Simulation summary

When a P atom (bonded to 3 N) of gaseous tris(dimethylamino)phosphine (P(NMe2)3) (isolated molecule) is calculated with r2SCAN on r2SCAN+rVV10 geometries, the Bader charge of P (ground state) is 2.07 e and the Bader charge of P (with the core hole, counting its charge) is 1.58 e.
When a P atom (bonded to 2 Ru and 2 Al of the surface) of reacted PCl3 (split into P (on Al and Ru) and 3 × Cl (on Al and Ru)) on bare RuAl(110) surface (coverage 1.00 per nm²) is calculated with r2SCAN on r2SCAN+rVV10 geometries (remark: other products may be lower), the Bader charge of P (ground state) is -0.34 e, the Bader charge of P (with the core hole, counting its charge) is -0.64 e and the adsorbate's gain of Bader electrons with the core hole (which overstates the charge transfer) is 1.30.
We ran r2SCAN meta-GGA on N on C's site next to P on Si's site in 4H-SiC (P63mc) (4H polytype, charge 0, on the C site with 4 Si at 1.88 to 1.90 Å and the Si site with 4 C at 1.88 to 1.89 Å, atom: P with 3 C at 1.80 to 1.81 Å and 3 Si at 2.50 to 2.52 Å, part of the defect) and found that its Bader charge of P (ground state) is 1.32 e.
When a P atom (bonded to 3 O of the surface) of reacted PCl3 (split into P (on O) and 3 × Cl (on Al)) on clean (0001) face of Al2O3 in the alpha phase (coverage 0.73 per nm²) is calculated with r2SCAN on r2SCAN+rVV10 geometries (remark: other products may be lower), the Bader charge of P (ground state) is 2.22 e, the Bader charge of P (with the core hole, counting its charge) is 2.04 e and the adsorbate's gain of Bader electrons with the core hole (which overstates the charge transfer) is 0.96.
We ran r2SCAN meta-GGA on phosphorus on the gallium site in zinc-blende GaP (charge 0, atom: P with 3 P at 2.22 Å, part of the defect) and found that its Bader charge of P (ground state) is -0.03 e and its change in the Bader charge of P (from the perfect crystal) is 0.77 e.
When phosphorus on the indium site in zinc-blende InP (F-43m, No. 216) (charge +2, atom: P with 4 P at 2.25 Å, part of the defect) is calculated with r2SCAN meta-GGA, the Bader charge of P (ground state) is 0.09 e and the change in the Bader charge of P (from the perfect crystal) is 0.91 e.
We ran r2SCAN meta-GGA on P on Si's site in β-Si3N4 (P63/m) (charge -1, atom: P with 3 N at 1.72 to 1.77 Å, part of the defect) and found that its Bader charge of P (ground state) is 1.98 e.
When phosphorus incorporated on the hafnium sublattice in monoclinic HfO2 (charge -1, atom: P with 3 O at 1.65 to 1.70 Å, part of the defect) is calculated with r2SCAN meta-GGA, the Bader charge of P (ground state) is 2.27 e.
We ran r2SCAN meta-GGA on P at a vacancy trap on the Al sublattice of Al2Cu (I4/mcm, No. 140) (P next to 2 Cu and 4 Al) and found that its Bader charge of P is -1.70 e and its Bader volume of P is 23.1 Å³.
We ran r2SCAN on r2SCAN+rVV10 geometries on a P atom (bonded to 3 H, and to Ru of the surface) of intact adsorbed PH3 on Ru(0001) with one hcp-bound O atom per four top-layer Ru atoms (2×2 periodicity) (coverage 0.99 per nm²) (remark: at best metastable, as a reacted form is lower) and found that its Bader charge of P (ground state) is 1.58 e, its Bader charge of P (with the core hole, counting its charge) is 0.28 e and its adsorbate's gain of Bader electrons with the core hole (which overstates the charge transfer) is 0.73.
When oxygen incorporated on the sulfur sublattice neighboring phosphorus incorporated on the sulfur sublattice in 2H-MoS2 (P6_3/mmc, No. 194) (2H polytype, at the measured lattice, charge -1, atom: P with 3 Mo at 2.44 Å and 1 O at 2.81 Å, part of the defect) is calculated with r2SCAN meta-GGA, the Bader charge of P (ground state) is -0.41 e.
When P substituting for Nb at the unstable stacking fault for 1/2[1-11] slip on (110) in Nb (Im-3m, No. 229) is calculated with r2SCAN meta-GGA, the Bader charge of P (on the site nearest the fault plane) is -1.47 e, the distance from P to its nearest atom (on the site nearest the fault plane) is 2.635 Å, the Bader charge of P (far from the fault) is -1.41 e, the distance from P to its nearest atom (far from the fault) is 2.81 Å and the relaxation volume (far from the fault) is -7.0 Å³.